Computed values

GGA-PBE run on Sr₂MgOsO₆ (space group Fm3̄m, no. 225) finished: density of states within about 0.2 eV of the Fermi level = 0.351 states/eV per atom, spin polarisation near the Fermi level = 76.49 %, largest spin moment on one atom = 1.267 μB
LDA+SOC run on hexagonal diplatinum silicide, +3% uniaxial strain along [1-100] finished: density of states within about 0.2 eV of the Fermi level = 0.202 states/eV per atom
GGA-PBEsol run on Fe₄PtNi₅ (space group P2/m, no. 10), -3% biaxial strain in the (100) plane finished: density of states within about 0.2 eV of the Fermi level = 0.837 states/eV per atom, spin polarisation near the Fermi level = -45.85 %, largest spin moment on one atom = 2.651 μB, energy relative to the unstrained cell = 31.75 meV/atom, mean in-plane stress, positive in tension = -15.15 GPa
LDA (VWN) run on face-centered cubic elemental ruthenium finished: density of states within about 0.2 eV of the Fermi level = 1.045 states/eV per atom, mean Fermi velocity = 6.985 10⁵ m/s
LDA run on NbSnS2Se2 (space group P3m1) finished: density of states within about 0.2 eV of the Fermi level = 0.403 states/eV per atom
LDA run on stannic sulfide (SnS₂) (space group P6₃/mmc, no. 194) (remark: doubtful) finished: density of states within about 0.2 eV of the Fermi level = 0.304 states/eV per atom
TPSS run on Ta2AsP (space group Imm2) finished: density of states within about 0.2 eV of the Fermi level = 0.135 states/eV per atom
LDA run on FeNiB₂ (space group Pmc2₁, no. 26), +1.6% uniaxial strain along [010], other dimensions held (remark: doubtful) finished: density of states within about 0.2 eV of the Fermi level = 0.245 states/eV per atom
LDA (VWN)+SOC run on yuanjiangite (AuSn) finished: density of states within about 0.2 eV of the Fermi level = 0.318 states/eV per atom, mean Fermi velocity = 10.98 10⁵ m/s
PW91 run on L12 AuPd₃ (space group Pm3̄m, no. 221) finished: density of states within about 0.2 eV of the Fermi level = 1.270 states/eV per atom, mean Fermi velocity = 2.844 10⁵ m/s
SCAN run on ZrNbMn (space group Imma, no. 74), +1.6% uniaxial strain along [001] finished: density of states within about 0.2 eV of the Fermi level = 0.837 states/eV per atom, spin polarisation near the Fermi level = -8.90 %, largest spin moment on one atom = 2.322 μB
GGA-PBEsol run on CrB-type calcium monosilicide (space group Cmcm, no. 63) finished: density of states within about 0.2 eV of the Fermi level = 0.464 states/eV per atom, mean Fermi velocity = 3.732 10⁵ m/s, Drude plasma energy (mean over directions) = 3.019 eV, resistivity times mean free path, ρλ (mean over directions) = 24.13 10⁻¹⁶ Ω m²
r²SCAN run on Na₄MnN₂S (space group P4/mmm, no. 123), at 1.5 GPa finished: density of states within about 0.2 eV of the Fermi level = 0.235 states/eV per atom
RPBE run on D03 Fe₃Ga finished: density of states within about 0.2 eV of the Fermi level = 1.071 states/eV per atom, mean Fermi velocity = 2.568 10⁵ m/s, spin polarisation near the Fermi level = -54.13 %, largest spin moment on one atom = 2.457 μB [lab value: ordered moment 2.18 μB (for Fe, 298 K, site D)]
rVV10 run on TiNbN₂ (space group P4/mmm, no. 123), +2% uniaxial strain along [100], other dimensions held finished: density of states within about 0.2 eV of the Fermi level = 0.510 states/eV per atom, mean Fermi velocity = 7.216 10⁵ m/s, uniaxial stress, positive in tension = 8.197 GPa
GGA-PBEsol run on PtCoGeSi (space group Pmc21) finished: density of states within about 0.2 eV of the Fermi level = 0.230 states/eV per atom
GGA-PBE run on Al₂B₂N₃Sb (space group P3m1, no. 156) finished: density of states within about 0.2 eV of the Fermi level = 0.196 states/eV per atom
GGA-PBE run on Sr₂HfTaO₆ (space group P4/mmm, no. 123) finished: density of states within about 0.2 eV of the Fermi level = 0.239 states/eV per atom
r²SCAN run on fcc caesium finished: density of states within about 0.2 eV of the Fermi level = 1.159 states/eV per atom, mean Fermi velocity = 6.188 10⁵ m/s, energy relative to the bcc structure = 3.26 meV/atom
LAK run on Ga₄O₄TeSe (space group Cmmm, no. 65) (remark: doubtful) finished: density of states within about 0.2 eV of the Fermi level = 0.181 states/eV per atom
RPBE run on Sc3TiN4 (space group Pm-3m) (remark: doubtful) finished: density of states within about 0.2 eV of the Fermi level = 0.172 states/eV per atom
r²SCAN run on LiPt4Au2Cd (space group Pmmm), +1.2% biaxial strain in the (001) plane finished: density of states within about 0.2 eV of the Fermi level = 0.417 states/eV per atom
r²SCAN run on Mo3Ru3P2 (space group Pm), at 4 GPa finished: density of states within about 0.2 eV of the Fermi level = 0.677 states/eV per atom
PBEsol+D3(BJ) run on CuAgIn₅Sn (space group P4mm, no. 99), at 1.5 GPa (remark: doubtful) finished: density of states within about 0.2 eV of the Fermi level = 0.352 states/eV per atom
GGA-PBE run on AgCuS₂ (space group P2₁/c, no. 14), +1.5% biaxial strain in the (001) plane finished: density of states within about 0.2 eV of the Fermi level = 0.396 states/eV per atom, energy relative to the unstrained cell = 1.838 meV/atom, mean in-plane stress, positive in tension = 1.044 GPa
GGA-PBEsol run on NaSn2As2 (space group R-3m), at 1 GPa finished: density of states within about 0.2 eV of the Fermi level = 0.317 states/eV per atom
revPBE run on ZrTaN₂ (space group P6̄m2, no. 187), on the lattice of ZrMoN2 finished: density of states within about 0.2 eV of the Fermi level = 0.449 states/eV per atom, mean Fermi velocity = 6.213 10⁵ m/s
GGA-PBEsol run on Sb₃AlN₃As (space group P3m1, no. 156) (remark: doubtful) finished: density of states within about 0.2 eV of the Fermi level = 0.288 states/eV per atom
PW91 run on Hf₂V (space group P3̄m1, no. 164) finished: density of states within about 0.2 eV of the Fermi level = 1.022 states/eV per atom
GGA-PBE run on ZrTiSiGe (space group Pm, no. 6), at 4 GPa finished: density of states within about 0.2 eV of the Fermi level = 0.509 states/eV per atom
AM05 run on TiW₄Ru₅ (space group P4/mmm, no. 123) finished: density of states within about 0.2 eV of the Fermi level = 0.840 states/eV per atom
revPBE run on CoNiGeSi (space group P2₁, no. 4), +2% biaxial strain in the (001) plane finished: density of states within about 0.2 eV of the Fermi level = 0.515 states/eV per atom